LAK run on La₄Po₃Te (Pm3̄m) (remark: doubtful: it includes the strain energy of another functional's geometry) finished: energy of mixing from LaPo and LaTe in the Fm-3m structure = 6.023 meV/atom